Within rVV10, IO2F (space group Cc, no. 9) is found to have a minimum optical phonon frequency ω_min at the Γ point (imaginary modes negative) of 86.37 1/cm. Cs2KNaOAt2 (space group Immm, no. 71) was studied in HSE12s+SOC, where its electron effective mass m* equals 0.31 m_0.